DFT results

Task: estimate the BEEF-vdW + harmonic transition-state theory on rescaled rev-vdW-DF2 geometries and vibrations result for H out-diffusion at the Ir(111) surface (the most weakly bound atom of an adsorbed layer of 15.5 H atoms/nm² (9 per cell), with the others left on the surface, from its most stable site up to 2.15 Å deep to that on the surface, no tunneling) (remark: not checked against measurements; a lower route may have been missed; rough, as the saddle is mainly a motion of other atoms; almost no barrier, so only a formal rate).
Answer: log10 k (k in s⁻¹) at 200 °C 13.0, log10 k (k in s⁻¹) at 300 °C 13.1 and log10 k (k in s⁻¹) at 400 °C 13.1

Q: What does DD-PBE0 give for interstitial O in amorphous Ga-Zn-O with an Ga/Zn atomic ratio of 2/1 (peroxide site, distances for charge 0: r(Ga–O_a) = 1.85, 1.97 Å, r(Zn–O_b) = 2.03 Å, r(Ga–O_b) = 2.13 Å) (remark: a learned potential made the glass; not checked against measurements, and a related check on crystals missed; a single hole may be bound too weakly; one site in one model)?
A: The effective correlation energy U is -2.02 eV.

Q: What does r²SCAN+rVV10//rev-vdW-DF2 give for SiBr3CH3(ads) → SiBr2CH3(ads) + Br(ads) on TiSi(210) (Si termination, b < c < a setting) (remark: the same calculation in rev-vdW-DF2 missed its lab check)?
A: The activation energy from the adsorbed reactant is 0.22 eV and the transition-state energy relative to the gas-phase reactant is -0.56 eV.

Q: What does RPBE give for Ru di-vacancy in hexagonal Ru (P63/mmc, No. 194) (remark: not checked against measurements)?
A: The binding energy Eb (positive if bound) for 2 × Ru vacancy is 0.27 eV.

Q: What does PBEsol + Landauer transport give for C at the Σ3 (112)[1-10] symmetric tilt grain boundary in fcc Cu (interstitial, 1.6 solute atoms per nm²) (remark: the same calculation in r2SCAN missed its lab check on pure metals' clean boundaries; may not be converged)?
A: The solute-induced increase in specific grain boundary resistance is 0.181 fΩ m², the areal resistance is 0.285 fΩ m², the average probability of electron reflection is 24.3 % and the area-normalized Landauer conductance is 0.8536 ×10¹⁵ S/m².

Q: What does r²SCAN give for an O atom (bonded to 2 Ga and 1 Zn; 3.16 Å from the defect) at an O vacancy (charge +2; the missing O was bonded to 3 Ga; nearest metals Ga at 2.3 Å, Ga at 2.6 Å, Ga at 2.8 Å, Ga at 2.8 Å and Zn at 2.9 Å) in amorphous In-Ga-Zn oxide (In:Ga:Zn = 1:3:2) (remark: such values missed their lab check; a learned potential made the glass)?
A: The ¹⁷O NMR quadrupolar coupling parameter C_Q is 5.94 MHz and the quadrupolar asymmetry is 0.49.

Task: estimate the HISS result for fluorine incorporated in place of oxygen in an amorphous oxide of In, Ga and Zn in the atomic ratio 3:1:2 (at the oxygen site bound to zinc at 1.96 and 2.05 Å and to indium at 2.11 and 2.31 Å prior to defect formation) (remark: a learned potential made the glass; not checked against measurements; one site in one model).
Answer: ΔE_rxn of O vacancy filling (½F2 reference, charge 0 → +1, EF = EC, negative when favored) -4.92 eV and ΔE_rxn of O vacancy filling (½F2 reference, charge +2 → +1, EF = EC, negative when favored) -4.97 eV

Q: What does harmonic transition-state theory on r²SCAN+rVV10//rev-vdW-DF2 give for the reaction MoCl5* → MoCl4* + Cl* on Si-terminated Mo3Si(110) precovered with 5.2 I per nm² (1.35 nm² cell) (remark: the same calculation in rev-vdW-DF2 missed its lab check on clean surfaces' barriers; an adsorbed state may be short-lived; may be too fast, as any rise to the separated fragments isn't counted)?
A: The log10 of the rate constant of the forward reaction in s⁻¹ at 200 °C is 8.1, the log10 of the rate constant of the forward reaction in s⁻¹ at 300 °C is 8.9 and the log10 of the rate constant of the forward reaction in s⁻¹ at 400 °C is 9.5.

Task: estimate the B2GP-PLYP-D3(BJ)//ωB97X-D3(BJ) result for the reaction NiHCl(g) + e⁻ → NiCl⁻(g) + H(g) (remark: not checked against measurements; a ground state's spin is unsure).
Answer: thermodynamic threshold energy at 0 K 1.21 eV

Q: What does HSE06 give for the tetragonal P42/nmc phase of ZrO2 with 6.25% Ge on cation sites, the dopants filling neighbouring cation planes one after another, planes normal to the polar phase's b axis (fully relaxed Zr30Ge2O64 supercell) (remark: not checked against measurements)?
A: The ε∞ (mean) is 4.70.

Q: What does r²SCAN ΔSCF on r²SCAN+rVV10 geometries give for a C atom (in C8H25HfN4; bonded to 3 H and N; C-N 1.48 Å; one of 2 alike) of reacted Hf(NMe2)4 (turned into C8H25HfN4 (with H from the slab, on O)) on β-Si3N4(0001) with 6.0 OH and 6.0 NH per nm² (coverage 0.67 per nm²) (remark: its lab check passed, but had no case like this; the surface is metastable, as it has a lower form; other products may be lower)?
A: The C 1s XPS binding energy referred to the vacuum level of the surface before adsorption and calibrated to a single measured peak is 291.43 eV.

Q: What does r²SCAN give for the 28 In atoms in amorphous phase of In-Ga-Zn-O with 2:1:2 cation stoichiometry (quenched sample no. 3, free of defects) (remark: not checked against measurements; a learned potential made the glass)?
A: The standard deviation of per-atom In 1s binding-energy shifts in the initial-state approximation is 0.25 eV, the minimum minus mean In 1s binding energy in the initial-state approximation is -0.55 eV and the maximum ΔEB(In 1s) (initial-state, relative to the atoms' mean) is 0.42 eV.

Task: estimate the LAK on r²SCAN geometries result for an In atom (bonded to 6 O; 3.65 Å from the defect) at an O vacancy holding one H (charge -1; as H on metal; the missing O was bonded to 2 In and 2 Zn; nearest metals Zn at 1.8 Å, In at 2.0 Å, In at 2.3 Å, Zn at 2.4 Å and Zn at 3.3 Å) in amorphous In-Zn-O with In:Zn = 1:3 (remark: such values missed their lab check, which had only other elements; a learned potential made the glass; it may ionize in a larger cell; metals trap two of the electrons, and in HSE06 such forms are almost never as stable as charge +1).
Answer: ¹¹⁵In quadrupolar coupling constant C_Q 111 MHz

Q: What does HSE06-D3(BJ)//r²SCAN+rVV10 give for the reaction Hf(acac)4* → Hf vacancy + Hf(acac)4(g) at a top Hf atom (originally bonded to 6 F) on HfF4 surface with (100) orientation (lateral cell area of 1.52 nm²) (remark: not checked against measurements; a state may be metastable; crowded by its periodic images)?
A: The E_des of the etch product is 3.12 eV.

Q: What does r²SCAN+rVV10 give for a slab model of the monoclinic Hf0.5Zr0.5O2 (-111) surface (P21/c, free-standing, 3 cation layers) (Hf/Zr/Hf/Zr plane sequence, bare faces) (remark: not checked against measurements)?
A: The mean QTAIM charge of the cations in cation plane 1 from the surface (top and bottom averaged) is 2.63 e and the mean QTAIM charge of the cations in cation plane 2 from the surface (top and bottom averaged) is 2.67 e.

Task: estimate the RPBE result for Co on a lattice site (Co_Ni) in fcc Ni (remark: this method missed its lab check).
Answer: isotropic elastic dipole (positive for lattice expansion) 0.0 eV